[PBEsol] BiCaMg (I4/mmm): elastic stiffness coefficient c33 = 84.51 GPa, elastic stiffness coefficient c44 = 19.14 GPa, ν_VRH = 0.241, vL (polycrystal) = 3.696 km s⁻¹, isotropic aggregate VS = 2.160 km s⁻¹, Debye temperature derived from elastic moduli = 236.1 K
[PBEsol] AgGa2Pd2Sc (P-3m1): elastic stiffness coefficient c33 = 144.6 GPa, elastic stiffness coefficient c44 = 38.17 GPa, ν_VRH = 0.355, vL (polycrystal) = 4.559 km s⁻¹, isotropic aggregate VS = 2.161 km s⁻¹, Debye temperature derived from elastic moduli = 287.4 K